1. LaInPb<sub>5</sub> [Cm]: r²SCAN heat of formation -0.25 eV per atom
2. LuP2O2N3 [P21/c]: HSEsol heat of formation -1.87 eV per atom
3. Zr<sub>3</sub>Os<sub>2</sub>Cd<sub>2</sub> [I4/mmm]: GGA-PBEsol heat of formation -0.34 eV per atom
4. Hf<sub>2</sub>B<sub>2</sub>O<sub>7</sub> [P-1]: r²SCAN heat of formation -3.18 eV per atom
5. Ba<sub>16</sub>OsW<sub>7</sub>O<sub>40</sub> [Cm]: r²SCAN heat of formation -2.86 eV per atom
6. HfSnSe<sub>3</sub> [Pnma]: r²SCAN+rVV10 heat of formation -1.12 eV per atom
7. In<sub>2</sub>B<sub>3</sub>N<sub>3</sub>Se<sub>3</sub> [P2]: HSE heat of formation -1.00 eV per atom
8. VRuBe<sub>2</sub> [I4/mmm]: r²SCAN heat of formation -0.20 eV per atom